Simulation summary

Within optB86b-vdW, InNbO4 (I-4m2) is found to have a formation enthalpy of -2.28 eV atom⁻¹.
Rb₃LaCl₆ (rubidium lanthanum chloride) (C2/m, no. 12) was studied in SevenNet-0 (machine-learned potential), where its formation enthalpy equals -2.24 eV atom⁻¹.
Within r²SCAN, intermetallic ScNbCr₄ (F-43m, no. 216) is found to have a formation enthalpy of 0.20 eV atom⁻¹.
intermetallic BaNi₃Cu₂ (P6/mmm, no. 191) was studied in HSE, where its formation enthalpy equals 0.09 eV atom⁻¹.
Within PET-OMAD-S (machine-learned potential), SrCaTi2N4 (P4mm) is found to have a formation enthalpy of -1.54 eV atom⁻¹.
Within DFT-LDA, intermetallic MgNb₂Ir₃ (P4/mmm, no. 123) (remark: doubtful: it includes the strain energy of another functional's geometry) is found to have a formation enthalpy of -0.46 eV atom⁻¹.
AgCuAlGaTe₄ (I-4, no. 82) was studied in GGA-PBEsol, where its formation enthalpy equals -0.24 eV atom⁻¹.
Within MS2, intermetallic LiYPdPb (F-43m, no. 216) is found to have a formation enthalpy of -0.72 eV atom⁻¹.
Within RPA@r2SCAN, Y₂ScInN₄ (yttrium scandium indium nitride) (Pmmm, no. 47) is found to have a formation enthalpy of -1.40 eV atom⁻¹.
BaRaSr₄S₆ (barium radium strontium sulfide) (C2/m, no. 12) was studied in HSE, where its formation enthalpy equals -2.28 eV atom⁻¹.
Within rVV10, Hf3ZrMo2N6 (P-6m2) is found to have a formation enthalpy of -1.16 eV atom⁻¹.
Li₂AgBiS₄ (lithium silver bismuth sulfide) (I-42m, no. 121) was studied in MACE-MPA-0 (machine-learned potential), where its formation enthalpy equals -0.49 eV atom⁻¹.
Within vdW-DF3-opt2, BaAgIn6 (P4/mmm) is found to have a formation enthalpy of -0.26 eV atom⁻¹.
PbGe₉ (lead germanide) (I-4m2, no. 119) was studied in vdW-DF-cx, where its formation enthalpy equals 0.09 eV atom⁻¹.
Within HSE, CsRbCd₂As₂ (cesium rubidium cadmium arsenide) (P-3m1, no. 164) is found to have a formation enthalpy of -0.47 eV atom⁻¹.
Within PET-OMat-S (machine-learned potential), intermetallic Mg₄Nb₂Pd₃Au₃ (I4/mmm, no. 139) is found to have a formation enthalpy of -0.49 eV atom⁻¹.
Within optB86b-vdW, AuSeCl (P-1) is found to have a formation enthalpy of -0.23 eV atom⁻¹.
AgHTe (P2₁/m, no. 11) was studied in HSE (remark: doubtful: it relaxed to a cell whose proportions differ from the given one's by over 8%), where its formation enthalpy equals 0.02 eV atom⁻¹.
Within HSE, KBiTi2O6 (Pmm2) is found to have a formation enthalpy of -2.54 eV atom⁻¹.
Within revTPSS, ordered AlP₀.₅As₀.₅ (R-3m, no. 166) is found to have a formation enthalpy of -0.31 eV atom⁻¹.
CaCu₂SiSe₄ (I-42m, no. 121) was studied in SevenNet-0 (machine-learned potential) (remark: doubtful: it relaxed to a cell whose proportions differ from the given one's by over 8%), where its formation enthalpy equals -0.69 eV atom⁻¹.
Within r2SCAN+D3(BJ), Rb2Ag2ThO4 (C2/m) is found to have a formation enthalpy of -1.89 eV atom⁻¹.
Within SOGGA, BeHg₄STe₄ (Imm2, no. 44) is found to have a formation enthalpy of -0.14 eV atom⁻¹.
Within GGA-PBEsol, CsK₂Cl₃ (cesium potassium chloride) (P-3m1, no. 164) is found to have a formation enthalpy of -2.00 eV atom⁻¹.